Calculations on the reaction MoCl5 → MoCl4* + Cl* at a full inhibitor layer of trichloro(propyl)silane (bound by Si(nPr)Cl3 + H* → SiC3H7Cl2* + HCl; 2.7 per nm²) on amorphous Al₂O₃ surface bearing 7.2 OH groups per nm² (surface cell area 1.11 nm²) with optB88-vdW//r²SCAN+rVV10 (remark: not checked against measurements; in the adsorbed product the ligand only bridges to the surface; one patch of a glass that a learned potential made; the slab has a lower form) yield an E(adsorbed products) − E(separated reactants) of 0.11 eV. With transition-state theory on HSE06-D3(BJ)//r²SCAN+rVV10 with a ωB97M-V cluster correction, we obtain for the reaction SiH3Cl(g) → SiH3* + Cl* (dissociative adsorption) at two bonded surface atoms (bare Ge and bare Ge) on otherwise H-covered Ge(110) (1.36 nm² cell) (remark: r2SCAN+rVV10 missed its lab check on barriers) a log10 of the reaction rate per free site in s⁻¹ from the gas at 1 Torr and 300 °C of 0.1, a log10 of the reaction rate per free site in s⁻¹ from the gas at 1 Torr and 400 °C of 0.3, a log10 of the reaction rate per free site in s⁻¹ from the gas at 1 Torr and 500 °C of 0.6, a log10(k/s⁻¹) from the adsorbed state at 300 °C of 6.4, a log10(k/s⁻¹) from the adsorbed state at 400 °C of 7.2 and a log10(k/s⁻¹) from the adsorbed state at 500 °C of 7.7. Calculations on the polar o-phase of HfO₂ (Pca2₁) ((011) growth plane, +2% biaxial strain) with PBEsol (remark: not checked against measurements) yield an a-axis length of 5.333 Å, a b-axis length of 5.023 Å and a cell length c of 5.060 Å. With detailed balance with unit sticking on r²SCAN+rVV10//rev-vdW-DF2, we obtain for Al(CH₃CH(CH₂)CH₃)2(Me-amd)/Al₃Sc(111) (Al/Sc-terminated) (Me-amd: N,N'-dimethylacetamidinate) (remark: the same calculation in rev-vdW-DF2 missed its lab check on binding energies) a base-10 logarithm of the desorption rate constant in s⁻¹ at 200 °C of 4.7, a base-10 logarithm of the desorption rate constant in s⁻¹ at 300 °C of 7.5 and a base-10 logarithm of the desorption rate constant in s⁻¹ at 400 °C of 9.5. Calculations on F at an interstitial site in Ta [Im3̄m] (1 bar F₂ atmosphere, in the absence of compound formation) with PBEsol on rescaled r²SCAN geometries (remark: not checked against measurements; beyond the dilute limit, so only a formal value) yield a log10 of the equilibrium concentration of dissolved F in atoms per host atom at 100 °C of 13.2, a log10 of the equilibrium concentration of dissolved F in atoms per host atom at 400 °C of 5.8 and a log10 of the equilibrium concentration of dissolved F in atoms per host atom at 800 °C of 2.4. With r²SCAN on r²SCAN+rVV10 geometries, we obtain for intact adsorbed HfI4 on 4H-SiC(0001), with one OH on each top Si atom (coverage 1.02 per nm²) (remark: an idealized termination) a ΔE_vac relative to the adsorbate-free surface of 1.85 eV. With ωB97M-V//r²SCAN+rVV10, we obtain for the reaction Hf* + 4 F* + 2 PMe3(g) → Hf vacancy + HfF4(PMe3)2(g) at a top Hf atom (originally bonded to already come out onto the surface, 6.3 Å from its site, and has 6 F) on F-covered monoclinic HfO₂(1̄11), 18.3 F atoms/nm² (restructured surface, 1.31 nm² supercell) (remark: not checked against measurements; the surface has many rebuilt forms, and lower ones may exist; the surface is metastable, as it has a lower form) an overall energy of reaction per atom etched of 1.26 eV. Calculations on interstitial O in zinc-blende GaAs [F-43m] (neutral) with r2SCAN (remark: rough, as an atom is too loosely held to be harmonic; its structure depends on the supercell's size) yield a radial force constant of the shortest O–As pair of 22.4 eV/Å², a radial force constant of the shortest O–Ga pair of 16.5 eV/Å², a k_stretch(O–Ga) for the 2nd closest Ga atom to O of 0.5 eV/Å², a k_stretch(O–As) for the 2nd closest As atom to O of 1.7 eV/Å² and an O–Ga stretching force constant for the 3rd nearest Ga atom of 0.4 eV/Å².